{"compound": "PbSeSn2Te2", "space_group": "P3m1, no. 156", "system": "(11-20) slab, film thickness 4.4 Å", "method": "DFT-PBEsol", "γ_surf [J m⁻²]": 0.26}